Computed values

formula; symmetry; system; functional; E_vac − E_F [eV]
LaZr2Ir2; I4/mmm; (100) surface, 4.5 Å film; r2SCAN meta-GGA; 3.25
Ba₃O₂; I4₁md; (110) facet, 8.2 Å thick film; DFT (PBEsol); 2.01
L21 InAu₂Gd; -; (110) facet, 4.9 Å thick film; r2SCAN meta-GGA; 3.83
Ag₃LaSb₂; P3̄m1; (101̄0) facet, 8.0 Å thick film; mBEEF; 4.27